With PBEsol on r²SCAN geometries, we obtain for one impact of a neutral 5 eV H atom on initially adsorbate-free p(2×2) asymmetric-dimer Si(100) slab with F added at an areal density of 13.5 nm⁻² (incident along the normal, aimed at a point 0.1 Å from the highest Si atom, on a line that passes 1.30 Å from F 0.8 Å above the top and 1.50 Å from F 0.6 Å above the top, slab at 0 K, at the moment of the greatest force on the projectile) (remark: not checked against measurements; one trajectory, not a mean) a potential energy (relative to the slab at rest and the projectile far away) of 3.97 eV.